Simulation summary

r²SCAN gives W_Si in 3C-silicon carbide (+1 charge state with 1 unpaired e⁻) an off-center displacement of W of 0.00 Å.